At the transition-state theory on HSE06-D3(BJ)//r²SCAN+rVV10 level, the reaction AsH3(g) → AsH2* + H* (dissociative adsorption) at the two atoms of one dimer (bare Si and bare Si) on clean Si(001)-2×1 (2.36 nm² cell) (remark: r2SCAN+rVV10 missed its lab check on barriers) shows a log10 of the rate constant in s⁻¹ from the adsorbed state at 400 °C of 8.3, a log10 of the rate constant in s⁻¹ from the adsorbed state at 600 °C of 9.3, a log10 of the rate constant in s⁻¹ from the adsorbed state at 800 °C of 10.0 and a log10 of the rate constant in s⁻¹ from the adsorbed state at 1000 °C of 10.4.
According to transition-state theory on rev-vdW-DF2//r²SCAN+rVV10, the reaction O-H* + NbCl5 → O-NbCl4* + HCl (first ligand exchange) on SiO$_{2}$(101) (α-cristobalite, 4.9 single silanols/nm²) (simulation box cross-sectional area: 1.63 nm2) (remark: r2SCAN+rVV10 missed its lab check on barriers) has a log10 of the rate constant (s⁻¹) for reaction from the adsorbed state at 300 °C of 8.1 and a log10 of the rate constant (s⁻¹) for reaction from the adsorbed state at 400 °C of 8.8.